Computed values

| Crystal | Symmetry | Case | Method | Remark | Theoretical bandgap [eV] | measured |
|---|---|---|---|---|---|---|
| trigonal PbSi5 | P3m1, No. 156 | under uniaxial strain of +1.2% in the [0001] direction | PBE | - | 0.0 | - |
| zinc blende indium monophosphide | F-43m, No. 216 | under biaxial strain of +2.4% in the (110) plane | PBEsol | doubtful: the gap is so narrow that the bands may be crossed or inverted | 0.0 | unstrained InP (F-43m): band gap = 1.34 eV (298 K) |